{"formula": "gaseous HfC8H24N4 in the saturated vapor over solid Hf2(NMe2)8", "case": "molecular crystal, space group C2/c, 2 formula units per primitive cell", "xc": "r2SCAN+rVV10//rev-vdW-DF2", "remark": "the same calculation in rev-vdW-DF2 missed its lab check on differences between like compounds; melting and decomposition are ignored; a very soft mode may overstate the entropy and pressure", "mole fraction (at the temperature where the vapor pressure is 1 Torr)": 1}